Calculated properties

Task: estimate the HSE06 on r2SCAN geometries result for an In atom (bonded to 5 O; 2.77 Å from the defect) at an O vacancy holding one H (charge +1; as H on metal; the missing O was bonded to 1 In and 2 Zn; nearest metals Zn at 1.8 Å, In at 2.2 Å, Zn at 2.3 Å, In at 2.8 Å and Ga at 3.1 Å) in amorphous InGaZnO4 generated with a cooling rate of 270 K/ps (remark: such values missed their lab check, which had only other elements; a learned potential made the glass; includes a lasting rearrangement of the glass).
Answer: C_Q(¹¹⁵In) 258 MHz